PET-OMAD-S (machine-learned potential) predicts that Cu4BN2Cl (space group P4/mmm) has a softest optical mode frequency at q = 0 (negative if unstable) of 49.37 cm-1. r2SCAN predicts that InScYN3 (space group I4mm) has an a-axis lattice constant of 3.329 angstrom, a lattice parameter c of 14.05 angstrom, a D_calc of 6.199 g/cm³, a mean NN distance of 2.268 angstrom, a minimum first-shell coordination distance d_min of N of 2.248 angstrom and a d_max from N to its first coordination shell of 2.527 angstrom. LDA predicts that an ultrathin sheet of SnGeSb4Te8 (biaxially strained in plane by +4%) (remark: doubtful: the gap is so narrow that the bands may be inverted) has a directionally averaged hole effective mass (harmonic mean) of 0.439 m0. PBEsol gives β-brass (ZnCu) a VRH Poisson's ratio of 0.370. In the lab, ZnCu (Pm-3m) shows a Poisson's ratio of 0.356 (298 K, adiabatic, Hill average of single-crystal elastic constants, ultrasonic). MACE-MPA-0 (machine-learned potential) predicts that Ni2PtPd (space group P4mm) has a bulk modulus B of 206 GPa. MACE-MPA-0 (machine-learned potential) gives TaReS3Te (space group P3m1) (remark: doubtful: it includes the strain energy of another functional's geometry) a formation energy from the elements of -0.42 eV atom⁻¹. MACE-MPA-0 (machine-learned potential) gives Ga4Al4Sb3As5 (space group Pm) a formation energy from the elements of -0.30 eV atom⁻¹. PBEsol gives Sn2ZnCdO6 (space group R3) (-1.5% [11-20] uniaxial strain) an atomic volume of 12.1 Å³/atom.